{"compound": "double perovskite strontium aluminum tantalate", "system": "+1.5% biaxial (110) strain at constant perpendicular cell length", "method": "r²SCAN", "50th-percentile optical transition energy [eV]": 9.471, "strain energy [meV atom⁻¹]": 6.907, "mean in-plane stress (negative in compression) [GPa]": 6.403}
{"compound": "Pb5SnO8", "space_group": "P-1", "method": "rev-vdW-DF2", "50th-percentile optical transition energy [eV]": 4.935}
{"compound": "CuLi2PS4", "space_group": "I-42m", "method": "r²SCAN", "50th-percentile optical transition energy [eV]": 6.521}
{"compound": "AlIn4P4Sb", "space_group": "Imm2", "system": "under 2 GPa pressure", "method": "GGA-PBEsol", "50th-percentile optical transition energy [eV]": 3.883}
{"compound": "Fr2TeCl6", "space_group": "Fm-3m", "system": "+2.4% biaxial strain in the (110) plane", "method": "MGGAC", "50th-percentile optical transition energy [eV]": 8.880}
{"compound": "Mg2PbZnSe4", "space_group": "Pm", "method": "TM", "50th-percentile optical transition energy [eV]": 4.692}
{"compound": "Ba2SH2", "space_group": "I4/mmm", "method": "TASK", "50th-percentile optical transition energy [eV]": 7.907}
{"compound": "bismuth selenobromide", "space_group": "P3m1", "method": "OFR2", "50th-percentile optical transition energy [eV]": 3.881}